DFT results

DFT-PBEsol run on Sc2ZrCoCu2Al3 in Amm2, (010) surface, 22.6 Å film finished: electronic density of states near the Fermi level (within about 0.2 eV) = 0.927 states/eV per atom
HISS+SOC run on WRuCu2Al6 in Amm2 finished: electronic density of states near the Fermi level (within about 0.2 eV) = 0.308 states/eV per atom
r2SCAN+rVV10 run on L12 NbRu3 in Pm-3m, scandium on the niobium site (ScNb), 1 in 8 finished: electronic density of states near the Fermi level (within about 0.4 eV) = 1.096 states/eV per atom
DFT-r2SCAN run on Hg2Mg2BeSe3Te2 in Cm finished: electron band mass = 0.13 m₀
rev-vdW-DF2 run on Ti2PtS4Se2 in Cm (remark: doubtful: the gap is so narrow that the bands may be inverted) finished: direction-averaged hole mass mh (harmonic mean) = 0.532 m₀
DFT-PBEsol run on Mn2Ag2AlS6, thin film exposing the (010) face, about 10 Å thick (on the ordered crystal's own axes), with O for the outermost S finished: average nearest-neighbor distance = 2.092 Å, thickness t measured between outermost atomic centres = 8.355 Å, nearest-neighbour distance from a substitution site to the rest of the slab = 1.768 Å
PET-OMat-S (machine-learned potential) run on Ti2WNi in P4/mmm, neutral tungsten-site vacancy (VW), 32-atom cell, from the pure elements finished: E_form = 1.78 eV
rMS-RPBEl run on W3Pt11 in Pm, neutral platinum-site vacancy (VPt) (site 2 of 6), 28-atom cell finished: electronic density of states near the Fermi level (within about 0.4 eV) = 0.698 states/eV per atom
DFT-r2SCAN run on Ca6Cu2N4SO in I4/mmm finished: calculated density = 3.426 g/cm^3, average nearest-neighbor distance = 2.177 Å, cell parameter a = 5.128 Å, cell length c = 17.39 Å, average distance from O to its 6 nearest neighbors = 2.478 Å, average distance from S to its 6 nearest neighbors = 2.597 Å
DFT-r2SCAN run on Sb2S3, sheet finished: ionization potential = 5.30 eV
DFT-PBEsol run on Sc6GeTe5 in C2/m, (010) facet, 6.1 Å film finished: E_surf = 0.73 J m-2
rVV10 run on Li2ThBr6 in P-31m, atomically thin sheet, 1 layer finished: enthalpy of formation = -1.87 eV atom⁻¹
DFT-r2SCAN run on GdCuO2 in R-3m finished: electron band mass = 0.61 m₀
DFT-r2SCAN run on PdPt2Pb7 in Fmm2 finished: electronic density of states near the Fermi level (within about 0.4 eV) = 0.473 states/eV per atom
DFT-PBEsol run on Mg3InO in Pm-3m finished: enthalpy of formation = -1.00 eV atom⁻¹
LAK run on Y3SeS2 in P-3m1, neutral yttrium-site vacancy (VY) (next to 3 S and 3 Se), 24-atom cell, from the pure elements (remark: doubtful: it includes the strain energy of another functional's geometry) finished: E_form = -0.05 eV
AM05 run on RuCuO4 in Pnc2, neutral copper on the ruthenium site (CuRu), 24-atom cell finished: electronic density of states near the Fermi level (within about 0.4 eV) = 0.646 states/eV per atom
DFT-PBEsol run on TiNbAu in P4/nmm finished: volume per atom = 16.8 Å3/atom
DFT-PBEsol run on CaCuP2, thin film exposing the (100) face, about 10 Å thick (on the ordered crystal's own axes), with Sr for the outermost Ca finished: average nearest-neighbor distance = 2.448 Å, thickness t measured between outermost atomic centres = 8.242 Å, nearest-neighbour distance from a substitution site to the rest of the slab = 2.923 Å
r2SCAN+D3(BJ)-ATM run on InGa3Al2P6 in C2, (100) facet, 17.6 Å film finished: E_surf = 1.09 J m-2
DFT-r2SCAN run on Ir3Co in P-6m2, aluminum on the cobalt site (AlCo), 1 in 9 finished: cell parameter a = 2.703 Å, cell length c = 8.596 Å, average distance from the impurity site to the 12 nearest atoms = 2.669 Å, relative change in volume per atom = 0.368 %
DFT-HSE06 run on Y2Sc4As3Te3 in P-1 finished: volume per atom = 24.1 Å3/atom
DFT-HSE06 run on RbScPo2 in R-3m finished: elastic stiffness constant C44 = 17.46 GPa, isotropic Poisson ratio (VRH) = 0.252, polycrystalline longitudinal sound velocity = 2.846 km/s, polycrystalline shear wave velocity = 1.640 km/s, Debye temperature from elastic wave velocities = 163.0 K
WC run on La3AgSnSe7 in P63, As substituting for Se (site 2 of 3), 1 in 14 (remark: doubtful) finished: total spin magnetic moment of the cell = 0.330 μB, largest atomic spin magnetic moment = 0.159 μB